At the r2SCAN meta-GGA level, In2GaSn3 (C2/m, No. 12) shows an energy of formation of 0.11 eV/atom.

According to r2SCAN meta-GGA, La2RhPd3As4 (P-4m2) has a states at the Fermi level per eV per atom of its element (La 5d) of 0.37, a states at the Fermi level per eV per atom of its element (La 4f) of 0.067, a states at the Fermi level per eV per atom of its element (Rh 4d) of 1.08, a states at the Fermi level per eV per atom of its element (Pd 4d) of 0.22, a states at the Fermi level per eV per atom of its element (As 4s) of 0.031 and a states at the Fermi level per eV per atom of its element (As 4p) of 0.28.

According to r2SCAN meta-GGA, Rb3Ca2CdF9 (P-3m1, No. 164) has an electron density of states mass of 0.60 m_e, an effective density of conduction states at 300 K of 1.2e+19 per cm³, a distance to the next conduction band of 2.55 eV, a hole mass of 7.2 m_e, a hole density of states mass of 18 m_e and an effective density of valence states at 300 K of 2e+21 per cm³.

According to r2SCAN meta-GGA, W3Pt11 (Amm2, No. 38) has a resistivity times mean free path along worst axis of 23.7 ×10⁻¹⁶ Ω m².